DFT results

Calculations on Ag₃SO₄F (space group P-43m, No. 215) (-1% uniaxial strain along [110]) with SevenNet-l3i5 (machine-learned potential) yield a strain energy per atom of 0.071 meV atom⁻¹ and an axial stress under uniaxial loading (tensile positive) of -0.159 GPa.
Calculations on Al₃AsSb₂ (space group I-4m2, No. 119) (-3.6% biaxial strain in the (001) plane) with DFT (r2SCAN) yield a strain energy per atom of 23.01 meV atom⁻¹ and a mean in-plane stress σ_∥ (positive = tensile) of -3.922 GPa.
With DFT-PBEsol, we obtain for LaLuCu2O2Se2 (space group P4mm) (-0.8% uniaxial strain along [100]) a strain energy per atom of 0.473 meV atom⁻¹ and an axial stress under uniaxial loading (tensile positive) of -1.155 GPa.
Calculations on SiS (space group Cmc2₁, No. 36) (+2% biaxial strain in the (010) plane) with r2SCAN+D3(BJ) yield a strain energy per atom of 7.075 meV atom⁻¹ and a mean in-plane stress σ_∥ (positive = tensile) of 2.539 GPa.
Calculations on LuY₂LaO₆ (space group P3m1, No. 156) (-0.5% biaxial strain in the (0001) plane) with DFT (r2SCAN) yield a strain energy per atom of 0.597 meV atom⁻¹ and a mean in-plane stress σ_∥ (positive = tensile) of -1.375 GPa.
With PET-OMat-S (machine-learned potential), we obtain for Zn₂Rh₃Sb (space group P-3m1, No. 164) (+3% uniaxial strain along [11-20], other dimensions held) a strain energy per atom of 9.391 meV atom⁻¹ and an axial stress under uniaxial loading (tensile positive) of 6.442 GPa.
Calculations on antifluorite Mg₂Si (+3% shear strain between [001] and [110]) with CHGNet 0.3.0 (machine-learned potential) yield a strain energy per atom of 0.366 meV atom⁻¹ and a shearing stress of 0.200 GPa.
Calculations on ThSiSe (space group I4/mmm, No. 139) (+3% shear strain between [110] and [001]) with PET-MAD-S 1.6 (machine-learned potential) yield a strain energy per atom of 4.302 meV atom⁻¹ and a shearing stress of 1.962 GPa.
Calculations on ZnMg₅O₆ (space group P-3m1, No. 164) (+2.25% biaxial strain in the (0001) plane) with PET-OMat-S (machine-learned potential) yield a strain energy per atom of 10.61 meV atom⁻¹ and a mean in-plane stress σ_∥ (positive = tensile) of 7.487 GPa.
With DFT (r2SCAN), we obtain for GeSi₇ (space group Cm, No. 8) (-1.6% biaxial strain in the (001) plane) a strain energy per atom of 6.662 meV atom⁻¹ and a mean in-plane stress σ_∥ (positive = tensile) of -3.323 GPa.
With BLYP, we obtain for Ag4TiTe4 (space group I-42m) (-4.5% biaxial strain in the (110) plane) a strain energy per atom of 22.40 meV atom⁻¹ and a mean in-plane stress σ_∥ (positive = tensile) of -2.582 GPa.
Calculations on Ga7AlS8 (space group P3m1) (+0.5% uniaxial strain along [11-20]) with PET-MAD-S 1.6+D3(BJ) (machine-learned potential) yield a strain energy per atom of 0.195 meV atom⁻¹ and an axial stress under uniaxial loading (tensile positive) of 0.564 GPa.